Calculated properties

1. La3Sc [#221]: DFT (PBEsol) (remark: doubtful) mixing energy relative to La and Sc in the Fm-3m structure 10.41 meV/atom